[DFT (r2SCAN)] Ra2ZrS4 (space group Pnma): volume = 32 Å³ per atom